First-principles data

DFT-r2SCAN predicts that an O atom (bonded to 1 In, 1 Ga and 1 Zn; 3.54 Å from the defect) at interstitial H (charge -1; as a hydroxyl; nearest metals Ga at 2.3 Å, In at 2.6 Å, Zn at 3.0 Å, Ga at 3.1 Å and In at 3.1 Å) in low-density amorphous InGaZnO4 (4.75 g/cm³) (remark: such values missed their lab check; a learned potential made the glass; metals trap two of the electrons, and in HSE06 such forms are almost never as stable as charge +1) has a ¹⁷O C_Q of 4.79 MHz and a η (EFG) of 0.56.